{"formula": "TlNiAsBr₆", "sg": "P312", "xc": "r²SCAN+U+rVV10", "number of electrons in occupied 6s states per Tl atom": 2.0, "occupied Tl 6s band center relative to the valence band maximum [eV]": -3.60, "number of electrons in occupied 6p states per Tl atom": 0.8, "number of electrons in occupied 3d states per Ni atom": 8.3, "occupied Ni 3d band center relative to the valence band maximum [eV]": -3.84, "number of electrons in occupied 4s states per As atom": 2.0}
{"formula": "Cr₂NbV₃(PO₄)₆", "sg": "P1", "xc": "r²SCAN+U", "number of electrons in occupied 3p states per P atom": 1.0, "occupied P 3p band center relative to the valence band maximum [eV]": -7.45, "number of electrons in occupied 2p states per O atom": 5.0, "occupied O 2p band center relative to the valence band maximum [eV]": -5.28}